Calculated properties

DFT-HSE06 predicts that Ru substituting for Ta (10-fold site) in Ta2Si (ditantalum silicide) (No. 62) (sublattice concentration 1/16) has a DOS near EF (about ±0.4 eV) of 0.385 states/eV per atom.
DFT-PBEsol predicts that Ti4CrAlC2 (P-6m2) (remark: without LO-TO splitting) has a highest-frequency Γ mode without LO–TO splitting of 647 cm⁻¹.